Calculated properties

the gas-phase reaction ZrF2(OH)2 → ZrF(OH)2 + F was studied in PBE0-D3(BJ), where its Zr-F distance to the leaving ligand in the reactant equals 1.909 Å, its total Wiberg-Mayer bond order to the leaving ligand equals 0.80, its relaxed force constant of the bond that breaks equals 377 N/m, its Bader charge on the leaving ligand in the reactant equals -0.72 e and its electronic dissociation energy to unrelaxed fragments equals 662 kJ/mol.
Within PBE0-D3(BJ), the gas-phase reaction Zr(MeCp)F3 → Zr(MeCp)F2 + F is found to have a Zr-F distance to the leaving ligand in the reactant of 1.914 Å, a total Wiberg-Mayer bond order to the leaving ligand of 0.81, a relaxed force constant of the bond that breaks of 364 N/m, a Bader charge on the leaving ligand in the reactant of -0.71 e and an electronic dissociation energy to unrelaxed fragments of 654 kJ/mol.
Within PBE0-D3(BJ), the gas-phase reaction ZrF(NMe2)3 → Zr(NMe2)3 + F is found to have a Zr-F distance to the leaving ligand in the reactant of 1.947 Å, a total Wiberg-Mayer bond order to the leaving ligand of 0.72, a relaxed force constant of the bond that breaks of 317 N/m, a Bader charge on the leaving ligand in the reactant of -0.76 e and an electronic dissociation energy to unrelaxed fragments of 670 kJ/mol.